{"formula": "orthorhombic YCl₃", "sg": "Pmmn", "xc": "mBJ", "photon energy at which the absorption coefficient reaches 10 μm⁻¹ [eV]": 5.532, "spectral reflectance at 589 nm [%]": 7.254, "index of refraction n for 589 nm light": 1.737, "extinction coefficient at 589 nm": 0.000, "index of refraction n for 193 nm light": 2.329, "extinction coefficient at 193 nm": 0.244}
{"formula": "tetragonal Pb₅Ge₃O₈", "sg": "I4mm", "xc": "DFT-HSE06", "photon energy at which the absorption coefficient reaches 10 μm⁻¹ [eV]": 3.131, "spectral reflectance at 589 nm [%]": 21.71, "index of refraction n for 589 nm light": 2.745, "extinction coefficient at 589 nm": 0.012, "index of refraction n for 193 nm light": 1.821, "extinction coefficient at 193 nm": 1.629}
{"formula": "monoclinic ordered Hf₂Zr₀.₅Ti₀.₅N₂O₃", "sg": "Cm", "case": "at 6 GPa", "xc": "DFT-HSE06", "photon energy at which the absorption coefficient reaches 10 μm⁻¹ [eV]": 3.848, "spectral reflectance at 589 nm [%]": 16.10, "index of refraction n for 589 nm light": 2.340, "extinction coefficient at 589 nm": 0.000, "index of refraction n for 193 nm light": 2.585, "extinction coefficient at 193 nm": 1.035}
{"formula": "Ba2AgLiTe2F2", "sg": "P-4m2", "case": "+6.75% shear strain between [001] and [100]", "xc": "DD-RSH-CAM", "photon energy at which the absorption coefficient reaches 10 μm⁻¹ [eV]": 4.016, "spectral reflectance at 589 nm [%]": 15.66, "index of refraction n for 589 nm light": 2.310, "extinction coefficient at 589 nm": 0.000, "index of refraction n for 193 nm light": 1.851, "extinction coefficient at 193 nm": 2.019}